Calculations on a (110)-oriented VRh₂Ga surface [P4/mmm] (film thickness 3.9 Å) with r2SCAN+SOC yield a work function of 4.61 eV.

Calculations on the neutral Liᵢ defect in CsRbHgF₆ [P3m1] (supercell of 27 atoms) with r2SCAN+D4 yield a density of states within about 0.4 eV of the Fermi level of 0.583 states/eV per atom.